First-principles data

Ca6SO2Br6 (space group P-31m) by rVV10 → harmonic mean of the directional hole effective masses 0.965 m_0, modulus of rigidity (Hill average) 13.11 GPa, polycrystalline Young's modulus (Hill) 34.26 GPa, C11 66.62 GPa, C12 28.12 GPa
ordered Bi2S1.5Te1.5 (space group Cm), +3% biaxial strain in the (0001) plane by r²SCAN+D4 → harmonic mean of the directional hole effective masses 1.724 m_0
CdHgS2 (space group Pna21), +1.5% biaxial strain in the (001) plane, other dimensions held by GGA-PBEsol (remark: doubtful: the gap is so narrow that the bands may be inverted) → harmonic mean of the directional hole effective masses 0.122 m_0
AuTlI4 (space group C2/m) by SCAN (remark: doubtful) → harmonic mean of the directional hole effective masses 1.487 m_0
TlAu2PO4 (space group I-42m) by revTPSS → harmonic mean of the directional hole effective masses 1.075 m_0, median of the energy distribution of optical transitions 4.808 eV
CuAl2PS2 (space group I-4m2) by GGA-PBEsol → harmonic mean of the directional hole effective masses 0.593 m_0
carbon dioxide (space group P6_222) by GLLB-SC (remark: doubtful) → harmonic mean of the directional hole effective masses 1.782 m_0
Be4ZnTe5 (space group I-4m2) by mBJ → harmonic mean of the directional hole effective masses 0.371 m_0
MgZrTe2 (space group P6_3/mmc) by MS2 (remark: doubtful: the gap is so narrow that the bands may be inverted) → harmonic mean of the directional hole effective masses 0.680 m_0
Na2Ge4O9 (space group Pca2_1) by WC → harmonic mean of the directional hole effective masses 2.332 m_0
K2BaMnV2O8 (space group P-3m1), -2% biaxial strain in the (11-20) plane by r²SCAN (remark: doubtful) → harmonic mean of the directional hole effective masses 8.240 m_0
Ba2CdO3 (space group I4/mmm) by TASK → harmonic mean of the directional hole effective masses 1.065 m_0
CdB2O4 (space group I4/m), -1.2% uniaxial strain along [001] by GGA-PBEsol → harmonic mean of the directional hole effective masses 1.464 m_0, strain energy 1.992 meV atom⁻¹, uniaxial stress (tension positive) -4.670 GPa
ordered Al0.8Ga0.2N (space group I-4m2) by GGA-PBEsol (remark: doubtful) → harmonic mean of the directional hole effective masses 0.689 m_0
ZrSn2S6 (space group R-3) by r²SCAN+D3(BJ) → harmonic mean of the directional hole effective masses 0.731 m_0
Cd2ZnS2Se (space group P3m1), at 6 GPa by WC → harmonic mean of the directional hole effective masses 0.259 m_0
Ga2STe2 (space group Imm2), +1.5% biaxial strain in the (100) plane by LDA → harmonic mean of the directional hole effective masses 0.390 m_0
ZrSiC2 (space group P6_3mc) by r²SCAN → harmonic mean of the directional hole effective masses 0.291 m_0
AlBN2 (space group P-4m2), -1.5% biaxial strain in the (110) plane by GGA-PBEsol (remark: doubtful) → harmonic mean of the directional hole effective masses 0.871 m_0
Li2Ta2Se3S (space group P3m1) by r²SCAN → harmonic mean of the directional hole effective masses 0.632 m_0, modulus of rigidity (Hill average) 55.08 GPa, polycrystalline Young's modulus (Hill) 134.2 GPa, C11 182.5 GPa, C12 46.13 GPa
C4H11NO2S (space group Pmn2_1) by r²SCAN+D3(BJ) → harmonic mean of the directional hole effective masses 1.477 m_0
NaAlSiS4 (space group I-4) by MS0 (remark: doubtful) → harmonic mean of the directional hole effective masses 1.967 m_0
WMoS3Se, 2D slab, +2% uniaxial strain in its plane, at right angles to a shortest lattice vector by WC → harmonic mean of the directional hole effective masses 2.708 m_0
K3Na6SbAs2O12 (space group I222) by GGA-PBEsol (remark: doubtful) → harmonic mean of the directional hole effective masses 7.274 m_0